{"compound": "Y₃SiTe₂", "space_group": "Immm", "method": "r2SCAN", "transition temperature T_c calculated with μ* set to 0.10 [K]": 0.00, "transition temperature T_c calculated with μ* set to 0.16 [K]": 0.00}